{"compound": "pristine platinum (111) surface", "system": "one impact of a neutral 6.8 eV Xe atom, θi = 30° from the normal, impact parameters b1 = 1.91 Å and b2 = 0.58 Å (both top-layer Pt), Ts = 0 K, depth = 0 at the topmost host atom, negative above", "method": "r2SCAN molecular dynamics", "remark": "one trajectory, not a mean", "depth of the projectile at t = 161.7 fs [Å]": -2.07, "depth of the projectile at t = 197.7 fs [Å]": -2.63, "depth of the projectile at t = 233.7 fs [Å]": -3.20, "depth of the projectile at t = 269.7 fs [Å]": -3.77, "depth of the projectile at t = 305.7 fs [Å]": -4.33}